compound  space group  method  computed direct band gap [eV]
In2BP3  I-4m2  TPSS  0.342